Computed values

PET-MAD-S 1.6+D3(BJ) (machine-learned potential) predicts that the neutral F interstitial (F(i)) in Pt3SnSeS7 [Cm] (24-atom cell, chemical potentials of the pure elements) has an energy of formation of -0.95 eV.

DFT-LDA predicts that a neutral P-on-Al antisite (next to 3 As and 1 P) in Al6PAs5 [C222] (48-atom cell, from the pure elements) (remark: doubtful: it includes the strain energy of another functional's geometry) has an energy of formation of 2.71 eV.

PET-OMAD-S (machine-learned potential) predicts that a neutral Sb-on-Y antisite (SbY) in YNi4Sb2 [P4_2/mnm] (28-atom cell, chemical potentials of the pure elements) has an energy of formation of 3.79 eV.

MACE-MPA-0 (machine-learned potential) gives the neutral H interstitial (H(i)) in LaYPd2 [P4/mmm] (32-atom cell, chemical potentials of the pure elements) an energy of formation of -0.41 eV.

PET-OMAD-S (machine-learned potential) predicts that a neutral In monovacancy (VIn) (next to 6 In and 8 Pd) in HfPd5In4 [P4/mmm] (40-atom cell, chemical potentials of the pure elements) has an energy of formation of 1.59 eV.

DFT-LDA gives a neutral Co-on-Ge antisite in Zr3Co4Ge2Si2 [Immm] (33-atom cell, from the pure elements) (remark: doubtful: it includes the strain energy of another functional's geometry) an energy of formation of 2.06 eV.

vdW-DF-cx gives a neutral Y-on-Sc antisite in Y2Sc2Ge2N [I4/mmm] (35-atom cell, from the pure elements) (remark: doubtful: it includes the strain energy of another functional's geometry) an energy of formation of 0.74 eV.

r2SCAN+D3(BJ)-ATM predicts that a neutral Ta vacancy (site 2 of 3) in Ta6Nb2CN3 [P2/m] (24-atom cell, from the pure elements) has an energy of formation of 2.74 eV.